Computed values

compound & system & method & remark & result \\
\hline
freestanding (111)-oriented Hf$_{0.5}$Zr$_{0.5}$O$_{2}$ thin film 5 cation layers thick, cut from the ferroelectric orthorhombic Pca2_1 phase & polar axis c, Hf and Zr in alternate planes, with 1 × (3 O replaced by 2 N) on each face per 45 Å² cell & r2SCAN+rVV10 & not checked against measurements & mean bond length of N bound to 4 cations (inside the film) 2.16 Å; mean Bader charge of N bound to 4 cations (inside the film) -1.67 e \\
a free-standing (001) film of 6 cation layers cut from tetragonal (P42/nmc) ZrO2 & indexed on a 3.6 × 3.6 × 5.2 Å cell, with 1 × (3 O replaced by 2 N) on each face per 26 Å² cell & r2SCAN+rVV10 & not checked against measurements; it may have no barrier to the lower form; only metastable & mean bond length of N bound to 4 cations (at the surface) 2.15 Å; mean Bader charge of N bound to 4 cations (at the surface) -1.66 e; mean bond length of O bound to 2 cations (at the surface) 2.02 Å; mean Bader charge of O bound to 2 cations (at the surface) -1.31 e; mean bond length of O bound to 4 cations (at the surface) 2.23 Å; mean Bader charge of O bound to 4 cations (at the surface) -1.36 e \\
freestanding (001)-oriented HfO$_{2}$ thin film 6 cation layers thick, cut from the ferroelectric orthorhombic Pca2_1 phase & polar axis c, with 2 × (O replaced by NH) on each face per 26 Å² cell, faces named by its polarization as cut & r2SCAN+rVV10 & not checked against measurements; the film left that phase as it relaxed, and what it became depends on the search & mean bond length of N bound to 4 cations (at the polarization's positive face) 2.16 Å; mean Bader charge of N bound to 4 cations (at the polarization's positive face) -1.71 e; mean bond length of NH2 bound to 2 cations (at the polarization's positive face) 2.33 Å; mean Bader charge of NH2 bound to 2 cations (at the polarization's positive face) -0.65 e; mean bond length of O bound to 2 cations (at the polarization's positive face) 2.03 Å; mean Bader charge of O bound to 2 cations (at the polarization's positive face) -1.32 e \\